| Crystal | Symmetry | Functional | Spectral position of the reflectivity minimum [nm] | R at the reflectance dip [%] |
|---|---|---|---|---|
| Sr2MgAg3Al4 | P-4m2 | r2SCAN meta-GGA | 460 | 43 |